Calculated properties

- orthorhombic SrLa₂GeO₆ [Pna2₁], spin-paired calculation: r²SCAN+U theoretical density 6.55 g cm⁻³
- orthorhombic NiMo₂O₇ [Pnna]: r²SCAN+U+rVV10 theoretical density 5.34 g cm⁻³, energy relative to competing phases 52 meV per atom